| formula | system | functional | remark | result |
|---|---|---|---|---|
| reactant complex of the gas-phase oxidative addition Ru(dmbd)(CO)2 + HBr → RuH(dmbd)Br(CO)2 | singlet; dmbd: 2,3-dimethylbutadiene | ωB97X-D3(BJ) | - | Br-H internuclear distance for the bond broken in going from reactants to products 1.43 Å; Br-H Mayer bond order (bond broken by the reaction) 0.95; Ru–Br distance (bond formed in the reaction) 2.62 Å; Mayer bond order (MBO) of the Ru–Br bond created during the reaction 0.41; Ru–H distance (bond formed in the reaction) 3.29 Å; Mayer bond order (MBO) of the Ru–H bond created during the reaction 0.00 |
| monoclinic (P21/c) HfO2 with Sc on 6.25% of the cation sites and compensating vacancies on 1.56% of the O sites | clamped to the polar phase's (111) plane at +3% biaxial strain, in its own lowest orientation, one quasi-random Hf30Sc2O63 cell | r2SCAN meta-GGA | not checked against measurements | calculated band-gap energy (counting any defect levels) 4.2 eV |